First-principles data

r2SCAN+rVV10 predicts that Fe3Al2Ge (C2/m, no. 12) has a maximum local moment m_max of 2.25 μB, a magnetization of 0.00 T and an absolute DOS spin polarization at EF of 0.00 %.
r2SCAN+rVV10 predicts that Cd2ZnSe3 (Cc, no. 9) has a volume of 26.2 Å3/atom.
r2SCAN gives the (0 1 0) facet of FeIrO4 (Cmmm, no. 65) a γ_surf of 0.77 J/m2.
G0W0 with the Bethe-Salpeter equation (from r2SCAN) predicts that K2SO4 (Pnma, no. 62) has a theoretical optical gap E_opt from G_0W_0 plus the Bethe-Salpeter equation of 7.75 eV, a G0W0-BSE energy of the first direct exciton of 7.75 eV and a theoretical exciton binding energy Eb accounted for in the optical band gap of 1.30 eV.
HSE06 gives SnGe2O6 (P42/mnm, no. 136) a theoretical minimum direct band gap of 3.21 eV and a theoretical electronic band gap Eg with SOC included of 3.22 eV.
r2SCAN predicts that RhPt7 (Fm-3m, no. 225) has a volumetric mass density of 20.13 g cm⁻³, a decomposition energy (negative if stable) of 9 meV/atom, a crystal binding energy relative to isolated atoms of 5.65 eV/atom and a DOS at EF of 1.40 per eV per atom.
r2SCAN gives the (0 3 1) facet of Y2ScRu (Pnma, no. 62) a vacuum work function of 3.21 eV.
r2SCAN gives gamma-TaON a volumetric mass density of 8.68 g cm⁻³, a decomposition energy (negative if stable) of 44 meV/atom and a crystal binding energy relative to isolated atoms of 7.30 eV/atom.